DFT results

## GdCrGe3 [P63/mmc]
PET-OMat-S (machine-learned potential) results
shear modulus (Hill average): 44.56 GPa
Young's modulus (Hill average): 116.2 GPa
elastic constant C11: 178.2 GPa
elastic constant C12: 79.61 GPa
elastic constant C13: 63.20 GPa
elastic constant C33: 134.9 GPa

## Cs2NaBiF6 [Fm-3m]
DFT (LDA) results
hole mass (harmonic mean over directions): 5.200 m_e
shear modulus (Hill average): 22.40 GPa
Young's modulus (Hill average): 57.83 GPa
elastic constant C11: 86.77 GPa
elastic constant C12: 25.80 GPa

## intermetallic ScMoGa2 [Pmm2, #25]
DFT-PBE results
density of states within about 0.2 eV of the Fermi level: 0.730 states/eV per atom
mean Fermi velocity: 3.016 10⁵ m/s

## ordered In0.5Ga0.5Sb [R-3m, #166]
DFT-PBE results
volume: 26.7 Å³/atom

## hafnium tungsten titanium oxide HfWTi2O8 [C222, #21], (001) plane strained biaxially by +3%
DFT-PBEsol results
lattice constant a: 5.684 Å
lattice constant b: 10.03 Å
lattice constant c: 5.308 Å
density: 6.428 g/cm³
mean distance to the nearest neighbour: 1.969 Å
shortest distance from Ti to its first shell of neighbours: 1.961 Å

## ordered SrZr0.5Ti0.5O3 [P4mm, #99]
rigid-ion Morse (force field) results
energy relative to the Pmm2 structure: 0.00 meV/atom

## intermetallic CoRu2 [P-3m1, #164]
DFT-PBEsol results
volume: 12.4 Å³/atom

## cadmium tin oxide CdSnO3 [R32, #155]
PBEsol+D3 results
remark: doubtful: it includes the strain energy of another functional's geometry
energy of formation: -1.54 eV/atom